First-principles data

r2SCAN meta-GGA gives a neutral Ir vacancy (next to 1 Ir, 3 Mg and 8 Zn) in Mg2Ir3Zn6 (space group C2/m) (33-atom cell, from the pure elements) an E_f of 1.22 eV.

r2SCAN+D4+SOC gives the (0 1 0) face of Zn4SSe3 (space group Cm) (5.9 Å film) (remark: doubtful: it includes the strain energy of another functional's geometry) a surface energy σ of 0.57 J/m^2.

GGA-PBEsol gives Pd4BiAs3 (space group Imm2) (remark: without LO-TO splitting) a top zone-centre optical mode of 237 cm^-1.

HISS gives a neutral N vacancy (site 4 of 6) in ZrTiN2 (space group P4mm) (48-atom cell) a near-Fermi-level density of states (DOS, window half-width ≈ 0.4 eV) of 0.331 states/eV per atom.

PET-OMAD-S+D3(BJ) (machine-learned potential) predicts that Zn3Hg5Se4Te4 (space group Cm) has a cell volume per atom of 27.8 Å³ per atom.

GGA-PBEsol gives Pt4Pd3Sb (space group I4/mmm) a lowest Γ-point phonon frequency excluding acoustic modes (imaginary reported as negative) of 75.09 cm^-1.

GGA-PBEsol gives Cd substituting for Pd (next to 6 Au and 6 Pd) in Pd5Au6 (space group C2/m) (1 in 15) a near-Fermi-level density of states (DOS, window half-width ≈ 0.4 eV) of 0.684 states/eV per atom.

r2SCAN meta-GGA predicts that Co8Fe4Si3Ge (space group P4/mmm) has a magnetic moment per atom of 1.45 μ_B/atom.

PET-MAD-S 1.6 (machine-learned potential) predicts that HfZr3In4N8 (space group I4mm) has a bulk elastic modulus of 196 GPa.

GGA-PBEsol predicts that KBaSb (space group P63/mmc) has a cell volume per atom of 37.4 Å³ per atom.

DFT-LDA gives a sheet of HfTiSnS6 (space group Cm) (2 layers) a reciprocal of the direction-averaged inverse hole effective mass of 0.343 m₀.

HSE06 hybrid DFT predicts that the (1 1 0) face of HfAuAg (space group P4/mmm) (7.5 Å film) has a near-Fermi-level density of states (DOS, window half-width ≈ 0.2 eV) of 0.425 states/eV per atom.

BLYP predicts that an I substitutional on Te (4-fold site) in Sc3Te4 (space group Pbam) (1 in 16) (remark: doubtful: it includes the strain energy of another functional's geometry) has an energy of substitution of 0.46 eV.

HISS gives Ir4Ni (space group R-3m) a near-Fermi-level density of states (DOS, window half-width ≈ 0.4 eV) of 0.638 states/eV per atom.

DD-RSH-CAM+SOC predicts that Cu2TeSe3 (space group Cc) has a theoretical maximum gap around the Fermi energy of 1.008 eV and a theoretical energy of the lowest unoccupied state relative to the highest occupied state of 1.008 eV.

GGA-PBEsol gives Ti3NbCo4Cu2 (space group Amm2) a bulk elastic modulus of 184 GPa.

PET-OMat-S (machine-learned potential) predicts that CrNi3Mo4B4 (space group Aem2) has a cell volume per atom of 10.7 Å³ per atom.

r2SCAN meta-GGA predicts that a neutral Sr vacancy in Sr2Au4InGa3 (space group P-4m2) (30-atom cell) has an average outward displacement of the defect's nearest neighbors of -0.018 Å and a maximum host-atom displacement of 0.112 Å.

GGA-PBEsol predicts that NaRhSe2 (space group R-3m) has an electron band mass of 0.25 m₀.

DFT-LDA predicts that Ta substituting for Zr (site 2 of 4) in Zr4S7Se (space group P3m1) (1 in 12) has a theoretical energy of the lowest unoccupied state relative to the highest occupied state of 0.000 eV.

PBEsol+DMFT predicts that the (0 0 1) face of Ba2VS4 (space group I4/mmm) (15.6 Å film) has a largest screened d-shell local moment in the paramagnetic phase of 0.849 Bohr magnetons, a max. instantaneous d moment of 1.905 Bohr magnetons and a m*/m_band of 1.718.

GGA-PBEsol predicts that K2LiAlP2 (space group Ibam) has a cell volume per atom of 22.5 Å³ per atom.

HSE06 hybrid DFT gives a Cl substitutional on F (next to 1 Hf and 1 Li) in Li2CaHfF8 (space group I-4) (1 in 32) a cell length a of 5.170 Å, a c of 10.59 Å, a mean dopant–neighbour distance over the 2 closest atoms of 2.388 Å and a relative change in volume per atom of 2.546 %.

HSE06 hybrid DFT gives Cd2GeSiP4 (space group I-4) a bulk elastic modulus of 79 GPa.